Simulation summary

NaIn2N2 (R-3m), (0001) surface / r2SCAN+rVV10 / E<sub>surf</sub>: 0.8 J/m^2